First-principles data

compound & space group & system & method & result \\
\hline
RuBC & Pmm2, #25 & 1:1 superlattice & WC & DOS within ~0.4 eV of EF 0.678 states/eV per atom \\
InCdPt10 & Cmmm, #65 & 2:2 superlattice & r2SCAN & formation energy -0.22 eV/atom \\